Simulation summary

## a-Al2O3-coated a-InGaZnO4, O atom (bonded to 1 Ga at 1.99 Å, 2 Zn at 2.03 to 2.04 Å and 1 Sn at 2.17 Å; bonded to the added Sn; 2.4 Å into the amorphous InGaZnO4 from the interface) at Sn on Ga's site with added H (charge +2; 2.0 Å into the amorphous InGaZnO4 from the interface) in a stack
hybrid DFT (HSE06) results
remark: one small model of the interface; includes a wider rearrangement of the stack
ground-state O partial charge from intrinsic atomic orbitals: -1.05 e

## HfO2 on (001) germanium, O atom (bonded to 3 Hf at 2.05 to 2.20 Å; 3.4 Å from the defect's centre; 1.9 Å into the amorphous HfO2 from the interface) at a Ge dangling bond (backed by three Ge) (charge -1; 0.2 Å into the Ge from the interface) in a stack
hybrid DFT (HSE06) results
remark: one small model of the interface; includes a wider rearrangement of the stack
ground-state O partial charge from intrinsic atomic orbitals: -0.80 e

## amorphous Al2O3 on amorphous In3GaZn2O8, O atom (bonded to 1 N at 1.22 Å; bonded to the added N; 1.7 Å into the amorphous In3GaZn2O8 from the interface) at an O vacancy with added N (charge +3; spin moment 2 μB; 1.1 Å into the amorphous In3GaZn2O8 from the interface) in a stack
hybrid DFT (HSE06) results
remark: one small model of the interface; includes a wider rearrangement of the stack; atoms move off their sites
ground-state O partial charge from intrinsic atomic orbitals: -0.21 e

## a-ZrO2-coated a-Al2O3, O atom (bonded to 3 Zr at 2.02 to 2.21 Å; 2.3 Å from the defect's centre; 0.7 Å into the amorphous ZrO2 from the interface) at an O vacancy (charge 0; 1.8 Å into the amorphous ZrO2 from the interface) in a stack
hybrid DFT (HSE06) results
remark: one small model of the interface
ground-state O partial charge from intrinsic atomic orbitals: -0.76 e

## a-HfO2-coated a-InGaZnO4, added O atom (bonded to 1 O at 1.46 Å, 1 Hf at 2.10 Å and 1 Zn at 2.18 Å; 0.5 Å into the amorphous HfO2 from the interface) at interstitial O (charge 0; 0.5 Å into the amorphous HfO2 from the interface) in a stack
hybrid DFT (HSE06) results
remark: one small model of the interface
ground-state O partial charge from intrinsic atomic orbitals: -0.54 e